Calculated properties

crystal	space group	system	method	remark	surface energy γ [J/m2]
(110)-oriented ordered Ta0.375Nb0.625 surface	P4/mmm, tetragonal	6.9-Å-thick slab	MACE-MPA-0 (machine-learned potential)	-	2.09
(111)-oriented Al2Hf6N surface	Fm-3m, cubic	15.0-Å-thick slab	DFT-HSE06	doubtful: it includes the strain energy of another functional's geometry	1.95
(010)-oriented CrCu2Na2Te4 surface	C2/m, monoclinic	7.9-Å-thick slab	DFT-r2SCAN	-	0.44
MoMn2B4	Immm	(100) surface, 6.0 Å film	DFT-PBEsol	-	3.44